Sn4Se3SC4N4F4 in Pm, No. 6, -1.5% biaxial strain in the (001) plane by r2SCAN+rVV10 → energy relative to the unstrained structure 1.030 meV per atom, mean in-plane stress σ∥ (positive = tensile) -0.482 GPa
TiSn3O8 in Immm, +2% biaxial strain in the (001) plane by DFT-PBEsol (remark: doubtful: two programs disagree under PBEsol) → energy relative to the unstrained structure 14.02 meV per atom
Co3Pt2 in P-3m1, No. 164, +1.5% biaxial strain in the (0001) plane by EAM (force field) → energy relative to the unstrained structure 5.635 meV per atom, mean in-plane stress σ∥ (positive = tensile) 4.604 GPa
IrCoAl2 in P4/mmm, No. 123, +2% biaxial strain in the (001) plane by PET-OMat-S (machine-learned potential) → energy relative to the unstrained structure 11.09 meV per atom, mean in-plane stress σ∥ (positive = tensile) 6.863 GPa
TiV2NiSi2 in R-3m, No. 166, -4.5% biaxial strain in the (0001) plane, other dimensions held by PET-OMat-S (machine-learned potential) → energy relative to the unstrained structure 55.44 meV per atom, mean in-plane stress σ∥ (positive = tensile) -14.29 GPa
Ni3In4Sn in P4mm, No. 99, +2.25% uniaxial strain along [110], other dimensions held by DFT (r2SCAN) → energy relative to the unstrained structure 3.337 meV per atom, σ (uniaxial, tension positive) 2.596 GPa
PbC2O4 in C2/c, No. 15, +0.8% biaxial strain in the (010) plane by rev-vdW-DF2 → energy relative to the unstrained structure 0.183 meV per atom, mean in-plane stress σ∥ (positive = tensile) 0.447 GPa
Sc2FeGa4Sn2 in I4/mmm, No. 139, +0.75% biaxial strain in the (001) plane by MACE-MPA-0 (machine-learned potential) → energy relative to the unstrained structure 0.849 meV per atom, mean in-plane stress σ∥ (positive = tensile) 0.910 GPa
Pb3SnSe3Te in Amm2, No. 38, -2% biaxial strain in the (001) plane by PET-MAD-S 1.6 (machine-learned potential) → energy relative to the unstrained structure 6.135 meV per atom, mean in-plane stress σ∥ (positive = tensile) -1.652 GPa
Pt2Ge2TeSe in P21, -2% uniaxial strain along [010] by DFT (r2SCAN) → energy relative to the unstrained structure 5.917 meV per atom, σ (uniaxial, tension positive) -4.755 GPa
V5S4 in I4/m, +0.5% uniaxial strain along [001] by PET-OMAD-S (machine-learned potential) → energy relative to the unstrained structure 0.259 meV per atom, σ (uniaxial, tension positive) 1.241 GPa
alpha-quartz GeO2 in P3121, No. 152, +1.5% uniaxial strain along [1-100], other dimensions held by PET-MAD-S 1.6 (machine-learned potential) → energy relative to the unstrained structure 0.559 meV per atom, σ (uniaxial, tension positive) 0.864 GPa
CuV3O8 in C2/m, No. 12, +1% biaxial strain in the (010) plane by SevenNet-l3i5 (machine-learned potential) → energy relative to the unstrained structure 0.507 meV per atom, mean in-plane stress σ∥ (positive = tensile) 0.615 GPa
ordered PtSi0.25Ge0.75 in Pm, No. 6, -2% biaxial strain in the (100) plane by MACE-MPA-0 (machine-learned potential) → energy relative to the unstrained structure 7.145 meV per atom, mean in-plane stress σ∥ (positive = tensile) -3.513 GPa
Ag2Cu3Al5 in Cm, No. 8, -1.6% biaxial strain in the (100) plane by PET-OMAD-S (machine-learned potential) → energy relative to the unstrained structure 4.311 meV per atom, mean in-plane stress σ∥ (positive = tensile) -2.885 GPa
pyrite-type ZnO2, +1% uniaxial strain along [110] by PET-OMat-S+D3(BJ) (machine-learned potential) → energy relative to the unstrained structure 0.440 meV per atom, σ (uniaxial, tension positive) 1.460 GPa
Sn6GeSi5 in P3m1, -1.5% biaxial strain in the (11-20) plane by DFT (r2SCAN) → energy relative to the unstrained structure 4.770 meV per atom, mean in-plane stress σ∥ (positive = tensile) -1.927 GPa
In7P3As3Sb in Imm2, No. 44, +3.38% shear strain between [100] and [001] by GFN1-xTB (tight binding) → energy relative to the unstrained structure -2.082 meV per atom, stress in shear 0.636 GPa
La2Ni3 in Cmce, No. 64, +2% uniaxial strain along [001], other dimensions held by MACE-MPA-0 (machine-learned potential) → energy relative to the unstrained structure 1.963 meV per atom, σ (uniaxial, tension positive) 1.610 GPa
CoNi5 in P4/mmm, No. 123, +1.5% biaxial strain in the (001) plane, other dimensions held by PET-OMat-S (machine-learned potential) → energy relative to the unstrained structure 6.292 meV per atom, mean in-plane stress σ∥ (positive = tensile) 5.966 GPa
HfZr2N in Immm, No. 71, +1.5% biaxial strain in the (001) plane, other dimensions held by PET-OMat-S (machine-learned potential) → energy relative to the unstrained structure 8.708 meV per atom, mean in-plane stress σ∥ (positive = tensile) 4.968 GPa
Cu5AgP in P4/mmm, +6.75% shear strain between [110] and [001] by PET-OMat-S (machine-learned potential) → energy relative to the unstrained structure 6.080 meV per atom, stress in shear 2.150 GPa
Ge4SPoTe2 in Fmm2, +1.6% biaxial strain in the (001) plane by DFT (r2SCAN) → energy relative to the unstrained structure 3.239 meV per atom, mean in-plane stress σ∥ (positive = tensile) 1.230 GPa
AgC2N3 in Cmcm, No. 63, +2% uniaxial strain along [001] by DFT (r2SCAN) → energy relative to the unstrained structure 0.640 meV per atom, σ (uniaxial, tension positive) 0.767 GPa
VB3 in R-3m, -0.8% uniaxial strain along [1-100] by PET-MAD-S 1.6 (machine-learned potential) → energy relative to the unstrained structure 0.799 meV per atom, σ (uniaxial, tension positive) -4.117 GPa
β-SnSe in Cmcm, No. 63, -1.5% biaxial strain in the (001) plane by r2SCAN+rVV10 → energy relative to the unstrained structure 2.671 meV per atom, mean in-plane stress σ∥ (positive = tensile) -1.112 GPa
RuAl2 in I4/mmm, +0.75% biaxial strain in the (100) plane by AM05 → energy relative to the unstrained structure 1.555 meV per atom, mean in-plane stress σ∥ (positive = tensile) 2.449 GPa
rock-salt CaO in Fm-3m, -1.2% biaxial strain in the (110) plane by MACE-MPA-0 (machine-learned potential) → energy relative to the unstrained structure 3.015 meV per atom, mean in-plane stress σ∥ (positive = tensile) -2.896 GPa
orthorhombic LaTaO4, +3% uniaxial strain along [100] by DFT-PBEsol → energy relative to the unstrained structure 11.75 meV per atom, σ (uniaxial, tension positive) 9.354 GPa
Pb7SSe4Te2 in R-3m, No. 166, -0.8% uniaxial strain along [11-20] by PET-OMat-S (machine-learned potential) → energy relative to the unstrained structure 0.281 meV per atom, σ (uniaxial, tension positive) -0.348 GPa
ordered GaSb0.25As0.75 in Cm, No. 8, +3% uniaxial strain along [001] by DFT-PBEsol → energy relative to the unstrained structure 6.763 meV per atom, σ (uniaxial, tension positive) 2.994 GPa
NaLaTi2O6 in P4/mmm, No. 123, +1% biaxial strain in the (100) plane by DFT-PBEsol → energy relative to the unstrained structure 2.598 meV per atom, mean in-plane stress σ∥ (positive = tensile) 3.825 GPa